First-principles data

## α-cristobalite SiO₂(101) slab with single (Q3) silanols at a coverage of 4.9 nm⁻², C atom (in C6H17HfN2Se; bonded to 3 H and C; one of 2 alike) of the adsorbed product of the step O-Hf(NEtMe)3* + H2Se → O-Hf(NEtMe)2(SeH)* + HNEtMe (earlier: Hf(NEtMe)4 binds at O-H and loses NEtMe as HNEtMe), coverage 0.61 × 10¹⁴ cm⁻²
PBEsol ΔSCF on r2SCAN+rVV10 geometries results
remark: not checked against measurements; the product may have lower forms
core-level C 1s binding-energy shift (relative to C bonded to 3 H and C in gaseous Hf(NEtMe)4): -0.42 eV